formula; space group; system; theory; result
Fe4Co2PtNi; Amm2; -3.6% uniaxial strain along [100], other dimensions held; PET-OMat-S (machine-learned potential); "energy difference ΔE with respect to the unstrained lattice 12.31 meV atom⁻¹; axial stress under uniaxial loading (tensile positive) -9.452 GPa"
Cu2CdMgO4; Pm, monoclinic; Pm order with 62% unlike pairs; DFT-PBEsol; "largest atomic spin magnetic moment 0.511 μB; ΔE relative to the Pm ordered structure (46% unlike pairs) -0.338 meV atom⁻¹"